Compound	System	Method	Remark	Most stable defect charge state at the valence-band edge of 4H-SiC [e]	q at EF = E_CBM (4H-SiC) [e]
Sb on Si's site with added H near the interface of nitrided SiO2 on the polar faces of 4H-SiC	3.1 Å into the 4H-SiC from interface 1, the Si face, (0001), of 4H-SiC against nitrided SiO2	HSE06	one site in one model; shallow levels aren't counted; its depth differs with its charge	2	0.00